Computed values

[HSE06 ΔSCF on r²SCAN+rVV10 geometries] bare, unpassivated (1̄11) surface of the monoclinic polymorph of HfO₂, O atom (bonded to C, and to Hf of the surface) of intact adsorbed hexafluoroacetylacetone (enol), areal coverage of 0.76 per square nanometer (remark: its lab check passed, but had no case like this; at best metastable, as a reacted form is lower): E_B(O 1s) (adsorbate-free surface E_vac = 0, calibrated to one experimental line) = 536.79 eV, O 1s core-level shift with respect to the substrate line = 1.30 eV